Formula; Symmetry; System; Theory; Calculated E_gap [eV]; observed
WO3; Pm-3m; +1.5% shear strain between [110] and [001]; MS0; 0.8; unstrained WO3 (P21/c): band gap = 2.7 eV
Be1 N4 Sc2 Si1; I-42m; lattice fixed to that of BeAl2SiN4; DD-r²SCANH; 2.3; -